Calculated properties

reaction Ru(Me-amd)2(CO)2* → Ru(CH3NC(CH3)NCH2)(Me-amd)(CO)2* + H* on Ru(0001) precovered with 10.1 H per nm², 1.59 nm² cell, Me-amd: N,N'-dimethylacetamidinate by r²SCAN+rVV10//rev-vdW-DF2 (remark: the same calculation in rev-vdW-DF2 missed its lab check on clean surfaces' barriers; a stray imaginary mode, so a lower structure may lie near; the search may have missed a lower arrangement of the layer; the clean surface was searched harder than the layer) -> coverage-induced shift of the transition-state energy from its clean-surface value, both relative to the gas phase 1.35 eV
polar orthorhombic ZrO2 (space group 29) with cation-site Nd at 6.25% and compensating O vacancies on 1.56% of the O sublattice, ε = 0% (biaxial), (001) film, Zr30Nd2O63 SQS supercell, uniform P reversal, oxygen moving across the cation planes via a Pbcm structure by r2SCAN (remark: not checked against measurements) -> polarization switching barrier 139.2 meV per formula unit, ΔE between final and initial polarization states, E_final − E_initial, with dopants kept on their original sites 4.4 meV per formula unit, P_sp (half the switching charge along c) 67.5 μC/cm²
hexagonal tantalum disilicide (P6_222), carbon in an interstitial position (C_i), p(CH4) = p(H2) = 1 bar, assuming no compound formation by r²SCAN+rVV10 on rescaled r²SCAN geometries (remark: not checked against measurements) -> base-10 logarithm of the solid solubility of carbon at 100 °C in atoms per matrix atom -53.7, base-10 logarithm of the solid solubility of carbon at 400 °C in atoms per matrix atom -27.6, base-10 logarithm of the solid solubility of carbon at 800 °C in atoms per matrix atom -15.2
polar orthorhombic HfO2 (space group 29) with cation-site Tb at 6.25% and compensating O vacancies on 1.56% of the O sublattice, fully relaxed, one Hf30Tb2O63 special quasirandom structure (SQS), single-domain, x_1 along the long axis and x_3 along P, with P referenced to fluorite by HSE06 (remark: not checked against measurements) -> elastic constant C11 356 GPa, elastic constant C22 399 GPa, elastic constant C33 397 GPa, elastic constant C23 129 GPa, elastic constant C13 105 GPa, elastic constant C12 139 GPa